Computed values

| Formula | System | Functional | Number of selenium vacancies remaining | Number of tungsten vacancies remaining | Residual misplaced atom count (interstitial, shifted or anti-site) | N<sub>repl</sub> (same-species replacements) | Final PKA displacement [Å] |
|---|---|---|---|---|---|---|---|
| WSe2 | recoiling Se atom, 2H polytype, bonded to 3 W, 150-atom cell at 0 K, at r2SCAN+rVV10's lattice, kicked along [-0.11 -0.89 1 -0.55], 104° from pointing at a bonded neighbour, on a line that passes 1.2 Å from the Se atom 4.9 Å ahead, one trajectory after a recoil of 11.9 eV | r2SCAN molecular dynamics | 1 | 0.00 | 1 | 0.00 | 5.9 |